First-principles data

Formula	Space group	Case	Method	Remark	Result	expt.
SrLa<sub>2</sub>Ag	#99	-	PET-OMAD-S (machine-learned potential)	doubtful: it relaxed to a cell whose proportions differ from the given one's by over 8%; without LO-TO splitting	ω<sub>max</sub>(Γ) 103 cm⁻¹	-
2H-NbSe<sub>2</sub>	-	Nb-site Mg (Mg<sub>Nb</sub>), 1 in 8	rVV10	-	average DOS within approximately ±0.4 eV of the Fermi level 0.660 states/eV per atom	-
HfScNbB<sub>6</sub>	#187	-	BLYP	-	volume 10.0 Å³ per atom	-
PdCuGaO<sub>4</sub>	#74	neutral Ga vacancy defect (Vac<sub>Ga</sub>), 28-atom cell	r2SCAN meta-GGA	-	cell spin magnetic moment 3 Bohr magnetons; max. atomic spin moment m<sub>s</sub> 0.534 Bohr magnetons	-
alpha-Mg<sub>2</sub>GeO<sub>4</sub>	-	-	PBE0	-	calculated band gap 6.18 eV	Mg2GeO4 (spinel, Fd-3m): optical gap 5.1 eV (film, spectroscopic ellipsometry)
CsVP<sub>2</sub>S<sub>7</sub>	#5	P-site Sb (Sb<sub>P</sub>), 1 in 6	HSE06 hybrid DFT	-	energy of substitution 2.05 eV	-
CoSn<sub>2</sub>(100) slab	#140	9.4 Å film	HSE06 hybrid DFT	-	vacuum work function 4.34 eV	-
ordered ZrBr<sub>0.5</sub>Cl<sub>2.5</sub>	#38	Br-site Te (Te<sub>Br</sub>), 1 in 4	r2SCAN+D3(BJ)	doubtful	energy of substitution 1.24 eV	-
Co<sub>2</sub>Pd<sub>3</sub>Ni<sub>2</sub>(11-20) slab	#160	3.9 Å film	r2SCAN meta-GGA	-	vacuum work function 4.50 eV	-
Sr3NbAl2O9	P-3m1	La substituting for Sr (site 2 of 2), 11.1% La	r2SCAN meta-GGA	-	average DOS within approximately ±0.4 eV of the Fermi level 0.308 states/eV per atom	-
YNi<sub>3</sub>AuB	#162	B-site C (C<sub>B</sub>), 1 in 6	r2SCAN meta-GGA	-	cell parameter a 5.124 angstrom; c 7.095 angstrom; mean dopant-site bond length (CN = 6) 1.955 angstrom; ΔV/V (per-atom volumes) -0.218 %	-
HfPdNiAl(11-20) slab	#187	10.4 Å film	v2-sregTM	-	calculated band gap 0.00 eV	-
NaY<sub>3</sub>SiS<sub>7</sub>	#173	neutral Na self-interstitial (Na<sub>i</sub>), 24-atom cell	HSE06 hybrid DFT	-	maximum host-atom displacement 0.710 angstrom	-
MgBeSe2	Cm	(010) surface, 7.7 Å film	DFT (PBEsol)	-	calculated min. direct gap 3.021 eV	-
MnGaAl	#38	-	HSE06 hybrid DFT	-	average DOS within approximately ±0.4 eV of the Fermi level 0.345 states/eV per atom; electron spin polarization in an energy window around E<sub>F</sub> -21.04 %; max. atomic spin moment m<sub>s</sub> 3.774 Bohr magnetons	-
RuSbAs	P21/c	(010) surface, 12.8 Å film	HSE06 hybrid DFT	-	calculated min. direct gap 0.665 eV	-